Calculations on an In atom (with a share of the trapped electrons; neighbours O at 2.07, 2.17 and 2.19 Å; nearest metal Ga at 2.66 Å; 1.62 Å from the defect) at an O vacancy (charge 0; the missing O was bonded to 1 In, 1 Ga and 1 Zn; nearest metals In at 1.6 Å, Ga at 1.7 Å, Zn at 2.2 Å, Zn at 3.0 Å and Ga at 3.6 Å) in amorphous InGaZnO4 with r2SCAN ΔSCF (remark: not checked against measurements; a learned potential made the glass) yield an In 3d core-level binding energy shift relative to the In average in the defect-free film of 0.17 eV.

With r2SCAN ΔSCF, we obtain for an In atom (neighbours O at 2.03, 2.06, 2.08 and 2.08 Å; nearest metal Zn at 3.03 Å) in amorphous In-Ga-Zn oxide (In:Ga:Zn = 2:1:2) (defect-free, quenched sample 4) (remark: not checked against measurements; a learned potential made the glass) an In 3d core-level binding energy shift relative to the In average in the defect-free film of 0.15 eV.

With r2SCAN ΔSCF, we obtain for an In atom (neighbours O at 2.03, 2.04, 2.22 and 2.60 Å; H at 1.80 Å; nearest metal In at 3.32 Å; 1.8 Å from the defect) at an O vacancy holding one H (charge +1; as H on metal; the missing O was bonded to 4 In; nearest metals In at 2.0 Å, In at 2.1 Å, In at 2.2 Å, In at 2.8 Å and In at 3.7 Å) in a-In–Ga–Zn–O with cation ratio In:Ga:Zn = 4:1:1 (remark: not checked against measurements; a learned potential made the glass; without the cell's charged background, about 0.2 eV higher per unit of positive charge) an In 3d core-level binding energy shift relative to the In average in the defect-free film of 0.27 eV.

With HSE06 ΔSCF on r2SCAN geometries, we obtain for an In atom (neighbours O at 2.11, 2.16, 2.18, 2.30, 2.45 and 2.47 Å; nearest metal Zn at 2.95 Å) in a-InZnO (In:Zn = 1:1) (quenched structure 3, no defects) (remark: not checked against measurements; a learned potential made the glass) an In 3d core-level binding energy shift relative to the In average in the defect-free film of 0.63 eV.

With HSE06 ΔSCF on r2SCAN geometries, we obtain for an In atom (neighbours O at 2.02, 2.09, 2.10, 2.19 and 2.29 Å; nearest metal In at 3.22 Å; 2.44 Å from the defect) at an O vacancy (charge +2; the missing O was bonded to 1 In and 2 Ga; nearest metals Ga at 2.1 Å, In at 2.4 Å, Ga at 2.6 Å, In at 3.3 Å and In at 3.3 Å) in a-InGaO (In:Ga = 2:1) (remark: not checked against measurements; a learned potential made the glass; without the cell's charged background, about 0.2 eV higher per unit of positive charge) an In 3d core-level binding energy shift relative to the In average in the defect-free film of 0.11 eV.

Calculations on an In atom (neighbours O at 2.10, 2.12, 2.28, 2.32 and 2.34 Å; H at 1.82 Å; nearest metal In at 3.15 Å; 1.81 Å from the defect) at an O vacancy holding one H (charge -1; as H on metal; the missing O was bonded to 3 In and 1 Ga; nearest metals In at 1.8 Å, In at 2.4 Å, Ga at 2.6 Å, In at 3.5 Å and In at 3.6 Å) in a-In–Ga–Zn–O with cation ratio In:Ga:Zn = 2:1:1 with r2SCAN ΔSCF (remark: not checked against measurements; a learned potential made the glass; it may ionize in a larger cell; metals trap two of the electrons, and in HSE06 such forms are almost never as stable as charge +1; includes a lasting rearrangement of the glass; without the cell's charged background, about 0.2 eV higher per unit of positive charge) yield an In 3d core-level binding energy shift relative to the In average in the defect-free film of -0.32 eV.

With r2SCAN ΔSCF, we obtain for an In atom (with a share of the trapped electrons; neighbours O at 2.12, 2.17, 2.17 and 2.21 Å; nearest metal In at 2.84 Å; 3.59 Å from the defect) at interstitial H (charge -1; as a hydroxyl; nearest metals Ga at 2.6 Å, Ga at 2.6 Å, In at 2.8 Å, Ga at 3.1 Å and Ga at 3.1 Å) in amorphous In-Ga oxide (In:Ga = 1:5) (remark: not checked against measurements; a learned potential made the glass; metals trap two of the electrons, and in HSE06 such forms are almost never as stable as charge +1; without the cell's charged background, about 0.2 eV higher per unit of positive charge) an In 3d core-level binding energy shift relative to the In average in the defect-free film of -0.63 eV.

Calculations on an In atom (neighbours O at 2.12, 2.16, 2.16 and 2.22 Å; H at 1.79 Å; nearest metal In at 3.23 Å; 1.79 Å from the defect) at an O vacancy holding one H (charge -1; as H on metal; the missing O was bonded to 2 In, 1 Ga and 1 Zn; nearest metals Ga at 2.1 Å, In at 2.1 Å, Zn at 2.4 Å, In at 2.5 Å and In at 3.6 Å) in a-In–Ga–Zn–O with cation ratio In:Ga:Zn = 3:2:1 with HSE06 ΔSCF on r2SCAN geometries (remark: not checked against measurements; a learned potential made the glass; metals trap two of the electrons, and in HSE06 such forms are almost never as stable as charge +1; includes a lasting rearrangement of the glass; without the cell's charged background, about 0.2 eV higher per unit of positive charge) yield an In 3d core-level binding energy shift relative to the In average in the defect-free film of -0.29 eV.